Simulation summary

According to rev-vdW-DF2, Fe6 cluster adsorbed on the clean (-111) surface of monoclinic HfO2 (unreacted with the surface) (remark: the same calculation in r2SCAN+rVV10 missed its lab check; the flat form isn't level) has an energy of the heaped or upright form less the flat-lying form of -0.63 eV.
At the r2SCAN level, the Σ75 (7-51)[11-2] symmetric tilt grain boundary in rock-salt TiN (remark: not checked against measurements) shows an interfacial energy of the grain boundary of 2.357 J/m² and an excess volume per area, ΔV/A of 0.48 Å.
According to rev-vdW-DF2, a single Co_ad on clean W2N(001) (β-Mo2N type, tetragonal) (remark: the same calculation in r2SCAN+rVV10 missed its lab check on metal adatoms; the surface is metastable, as it has a lower form; one such structure, met by chance) has an adsorption energy from the free atom, once it has entered or rearranged the surface of -5.181 eV.
According to ωB97M-V//ωB97X-D3(BJ), gaseous TeHEt (name: ethylhydridotellurium) has a positive-ion energy change on relaxing from the neutral's geometry of -0.02 eV.
At the r2SCAN+rVV10 level, polar orthorhombic (Pca21) ZrO2 with La on 6.25% of the cation sites and compensating vacancies on 1.56% of the O sites ((001) film at -2% biaxial strain, one quasi-random Zr30La2O63 cell, single domain, axis 1 the long one and 3 along the polarization as counted from fluorite) (remark: not checked against measurements) shows a second-order elastic constant C44 of 80 GPa, a second-order elastic constant C55 of 81 GPa and a second-order elastic constant C66 of 124 GPa.
At the LAK ΔSCF on r2SCAN geometries level, an In atom (neighbours O at 2.05, 2.07, 2.17, 2.20 and 2.22 Å; nearest metal Zn at 2.92 Å; 2.39 Å from the defect) at an O vacancy (charge +2; the missing O was bonded to 1 In and 3 Zn; nearest metals Zn at 2.0 Å, Zn at 2.0 Å, Zn at 2.3 Å, In at 2.4 Å and In at 3.3 Å) in amorphous In-Ga-Zn-O (In:Ga:Zn = 1:1:2) (remark: not checked against measurements; a learned potential made the glass; includes a lasting rearrangement of the glass; without the cell's charged background, about 0.2 eV higher per unit of positive charge) shows a ΔE_B(In 3d) with respect to the pristine-film In average of 0.43 eV.
At the r2SCAN + harmonic transition-state theory level, a regular O atom near the interface of HfO2/SiO2 on Si(001) (1.3 Å into the amorphous SiO2 from interface 1, the upper (001) face of Si against SiO2, total charge +1, reaction: H in a bond of the channel → H on the interface's O) (remark: one path at one site in one model; the reactants have a lower arrangement; only H's modes are counted; no tunnelling; not checked against measurements) shows a forward kinetic isotope effect, k_H/k_D, at 125 °C of 2.2 and a forward kinetic isotope effect, k_H/k_D, at 400 °C of 1.7.
At the HSE06 (relaxed in HSE06) level, substitutional N at the O site in a-InGaZnO with In:Ga:Zn = 3:2:1 (at an O site originally bonded to Zn at 2.01 Å, In at 2.04 Å, In at 2.10 Å) (remark: a learned potential made the glass; not checked against measurements, and a related check on crystals missed; one site in one model) shows a ΔE_rxn of O vacancy filling (½N2 reference, charge 0 → -1, E_F = E_C, negative when favored) of 0.97 eV and a ΔE_rxn of O vacancy filling (½N2 reference, charge +2 → -1, E_F = E_C, negative when favored) of 0.99 eV.